Computed values

## bare TiN(100) slab, full inhibitor layer of benzotriazole (bound by benzotriazole → C6H4N3* + ½ H2), inhibitor coverage 5.0 nm⁻² (molecules), 1.78 nm² cell
r2SCAN+rVV10 results
remark: its electronic state is in doubt
mean surface-adsorbate N-Ti bond length: 2.17 angstrom
mean Bader charge of the largest adsorbed fragment of a molecule: -0.67 e
change in the surface-normal dipole moment per cell compared with the uninhibited surface, positive if its positive end is on the vacuum side: -1.05 e Å

## reaction Al(CH3CH(CH2)CH3)3Cl* → Al(CH3CH(CH2)CH3)2Cl* + CH3CH(CH2)CH3* on Al-terminated γ-TiAl(110)
harmonic transition-state theory on r2SCAN+rVV10//rev-vdW-DF2 results
remark: the same calculation in rev-vdW-DF2 missed its lab check on barriers; only an estimate, as no saddle converged; the slab's lower magnetic state isn't used
log₁₀ of the forward rate constant k$_{f}$ (s⁻¹) at 200 °C: 8.0
log₁₀ of the forward rate constant k$_{f}$ (s⁻¹) at 300 °C: 8.9
log₁₀ of the forward rate constant k$_{f}$ (s⁻¹) at 400 °C: 9.6
log₁₀(k_−1/s⁻¹), reverse step, per site with θ = 1 for each reacting adsorbate, T = 300 °C: 5.1

## 4H-SiC [P63mc], interstitial C next to interstitial O, 4H polytype, charge +2, on the C site with 4 Si at 1.88 to 1.90 Å, atom: C with 2 C at 1.39 to 1.43 Å and 1 Si at 1.75 Å, part of the defect
r²SCAN results
net Bader charge on C in the ground state: -0.81 e

## otherwise H-covered Si(111), reaction SiH3CH3(g) → SiH2CH3* + H* (dissociative adsorption) at two neighbouring top atoms (bare Si and bare Si), 1.15 nm² cell
r2SCAN+rVV10 results
product-state bond length of the newly formed Si–Si bond: 2.35 angstrom
r(H-Si), bond formed, in the product geometry: 1.49 angstrom

## amorphous In-Ga-Zn oxide (In:Ga:Zn = 1:3:2), Ga atom (neighbours O at 1.83, 1.84 and 1.89 Å; nearest metal Ga at 2.92 Å; 1.68 Å from the defect) with the most spin in its sphere at an O vacancy (charge +1; the missing O was bonded to 2 Ga and 1 Zn; nearest metals Ga at 1.7 Å, Ga at 1.7 Å, Zn at 2.6 Å, Ga at 3.3 Å and Zn at 3.5 Å)
HSE06 on r2SCAN geometries results
remark: not checked against measurements; a learned potential made the glass; this method's Ga and In couplings were 30 to 70% too small in two measured radicals; the isotropic part lacks core polarization; this form is never the stable one in HSE06
isotropic ⁶⁹Ga hyperfine interaction A$_{iso}$: 2058 MHz
smallest-magnitude ⁶⁹Ga A-tensor principal value: 1979 MHz
intermediate-magnitude principal value of the ⁶⁹Ga hyperfine tensor: 1982 MHz
principal ⁶⁹Ga hyperfine coupling constant of largest magnitude: 2213 MHz

## the gas-phase reaction Al(CH3CH(CH2)CH3)2(CH3O) → Al(CH3CH(CH2)CH3)(CH3O)(CH3) + CH3CHCH2
PBE0-D3(BJ) results
remark: the same calculation in ωB97M-V missed its lab check
reaction enthalpy Δ$_{r}$H at T = 298 K: 87.5 kJ/mol
entropy of reaction at 298 K and 1 bar: 191 J/(mol K)

## a free-standing (100) film of 6 cation layers cut from tetragonal (P42/nmc) ZrO2, indexed on a 3.6 × 3.6 × 5.2 Å cell, bare
HSE06 on r2SCAN+rVV10 geometries results
remark: not checked against measurements
E$_{rel}$ of the parent crystal (reference: bulk monoclinic P21/c): 95.3 meV per cation

## gas-phase ion-pair formation e⁻ + tBu-amd → CH3C(N)NC(CH3)3⁻ + tBu⁺ + e⁻, parent molecule: the neutral radical of the N,N'-di-tert-butylacetamidinato ligand
ωB97M-V//ωB97X-D3(BJ) results
remark: not checked against measurements
reaction threshold energy from thermochemistry at 0 K: 7.53 eV

## Si$_{2}$N$_{2}$O [Cmc2$_{1}$], O$_\text{N}$ center, charge -2, spin 1/2, about C1 symmetry, nucleus: Si with 1 O at 1.64 Å and 3 N at 1.71 to 1.73 Å, 3.17 Å from the atom with the most spin
HSE06 results
remark: this charge is never the stable one; the isotropic part lacks core polarization
smallest-magnitude principal value of the ²⁹Si hyperfine tensor: -44.7 MHz
intermediate-magnitude principal value of the ²⁹Si hyperfine tensor: -44.8 MHz
²⁹Si principal hyperfine coupling constant of largest magnitude: -52.4 MHz

## amorphous In-Ga oxide (In:Ga = 1:1), Ga atom (bonded to 4 O at 1.82 to 1.89 Å) (the lower in coupling of 2 such), defect-free, quenched sample 1
LAK on r2SCAN geometries results
remark: such values missed their lab check; a learned potential made the glass
nuclear quadrupole coupling constant C_Q of ⁷¹Ga: -13.7 MHz

## overlayer of HfO$_{2}$ on (001)-oriented InP terminated by indium atoms, O atom (bonded to 3 Hf at 2.04 to 2.09 Å; 5.0 Å into the amorphous HfO2 from the interface) in a stack
r2SCAN ΔSCF on HSE06 geometries results
remark: atoms' shifts narrowly missed their lab check; one small model of the interface
O 1s XPS peak shift towards higher binding energy from the average position inside the amorphous HfO$_{2}$: -0.05 eV

## the second intermediate in the aqueous cleavage of the Si-O bond of SiF3-OSi(OH)2F (a cluster model of SiO2) by H3PO4, 3 further explicit waters, etchant at 1 mol/L, associative path; at this point: adduct
B3LYP-D4/C-PCM results
Si–O(leaving group) distance: 1.700 angstrom